At the GGA-PBEsol level, rutile-phase TiO2 containing 1 Mg in place of Ti and 1 vacant O site per 8 formula units (lowest-energy arrangement considered, (101) film with in-plane lattice parameters fixed to those of MoO2, SG P1, axes as in ideal rutile) (remark: not checked against measurements; for one orientation of the dopants) shows a lattice parameter along the a axis of 4.627 Å, a b-axis lattice constant of 4.846 Å, a c of 2.944 Å, a V_cell/Z of 32.96 Å^3 and a largest cell-angle deviation Δθ_max from 90° of 2.2 °. According to r2SCAN+rVV10, chromium-doped zinc blende AlN, 16.7 at.% on the cation sublattice (fully relaxed, single Al40Cr8N48 SQS) (remark: not checked against measurements) has a cell parameter a of 4.387 Å. According to r²SCAN, PtCd (P4/mmm) has a unit-cell edge length a of 2.977 Å and a c of 3.841 Å. According to r2SCAN+rVV10, Al-doped polar orthorhombic HfO2 (Pca2₁) with Al on 12.5% of cation sites and charge-compensating vacancies on 3.12% of O sites ((001)-oriented film at -2% biaxial strain, single Hf28Al4O62 special quasirandom structure) (remark: not checked against measurements; a more distorted form of the stress-free polar phase is lower) has a cell parameter a of 5.143 Å, a b lattice parameter of 4.874 Å and a lattice parameter c of 5.082 Å. According to r²SCAN, Mg/Hf co-substituted wurtzite GaN with cation-site fractions of 8.33% Mg and 8.33% Hf ((0001)-oriented film at 0% biaxial strain, single Ga40Mg4Hf4N48 special quasirandom structure) (remark: not checked against measurements) has a cell parameter a of 3.235 Å and a lattice parameter c of 5.201 Å. According to GGA-PBEsol, wurtzite AlN doped with 33.3% La on the cation sites ((0001)-oriented film at -2% biaxial strain, single Al32La16N48 special quasirandom structure) (remark: not checked against measurements) has a cell parameter a of 3.309 Å and a lattice parameter c of 5.484 Å. At the GGA-PBEsol level, Pca2₁ Hf0.5Zr0.5O2 with 6.25% Sn on the cation sites ((001)-oriented film at 0% biaxial strain, single Hf15Zr15Sn2O64 special quasirandom structure) (remark: not checked against measurements) shows a cell parameter a of 5.248 Å, a b lattice parameter of 5.033 Å and a lattice parameter c of 5.059 Å. According to r²SCAN, a random bcc Mo0.917Ti0.083 alloy has a cell length a of 3.150 Å, an average Mo-Mo nearest-neighbor distance of 2.725 Å, a mean first-neighbor Mo-Ti distance of 2.741 Å and an average Ti-Ti nearest-neighbor distance of 2.784 Å.